DFT results

CoTeMoO6 (#18), nanosheet, 2 layers
functional: r2SCAN+rVV10
remark: not the ground state
cleavage energy Ecl: 0.6 J/m2

Ga4Se3S (#8), nanosheet, 1 layer
functional: DFT-LDA
cleavage energy Ecl: 0.2 J/m2

Mo2S2SeTe (#6), nanosheet, 3 layers
functional: MACE-MPA-0+D3(BJ) (machine-learned potential)
cleavage energy Ecl: 0.6 J/m2

InBi2Se4 (R-3m), sheet, 1 layer
functional: LDA+SOC
cleavage energy Ecl: 0.4 J/m2

Ga2SeS (#160), nanosheet, 1 layer
functional: DFT-LDA
cleavage energy Ecl: 0.1 J/m2

HfZr3S8 (R-3m), sheet, 1 layer
functional: DFT-LDA
cleavage energy Ecl: 0.2 J/m2

InGaSSe (#156), nanosheet, 4 layers
functional: r2SCAN+D3(BJ)-ATM
cleavage energy Ecl: 0.2 J/m2

LiCdI3 (#12), nanosheet, 2 layers
functional: PET-MAD-S 1.6+D3(BJ) (machine-learned potential)
cleavage energy Ecl: 0.2 J/m2